First-principles data

AlInN2 (R-3m), (11-20) surface, 9.2 Å film
functional: WC
calculated band gap: 0.0 eV
experimental value: Al0.5In0.5N (alloy, wurtzite, P63mc): optical gap 2.56 eV (film, sputtered on sapphire, degenerate n-type 10^20-10^21 cm-3, Burstein-Moss shifted)

ZrHfS4 (C2/m, No. 12), two-dimensional structure, 2-layer
functional: PBE0@PBE
calculated band gap: 2.6 eV

GaAl4P3As2 (Imm2)
functional: rSCAN
calculated band gap: 1.8 eV

NiCoPd (P3m1, No. 156)
functional: LDA
calculated band gap: 0.0 eV

PtSn2S2Se4 (Cm, No. 8), two-dimensional structure, 2-layer
functional: LDA
calculated band gap: 0.6 eV

ZrHfBa2S3O3 (Cmmm, No. 65)
functional: AM05
calculated band gap: 1.0 eV

Nb2O5 (Pmmn)
functional: r²SCAN
calculated band gap: 2.7 eV
experimental value: Nb2O5 (phase not stated): band gap 3.49 eV (approximate)

SiSbAsO7 (P63, No. 173)
functional: PBE+D2
calculated band gap: 2.5 eV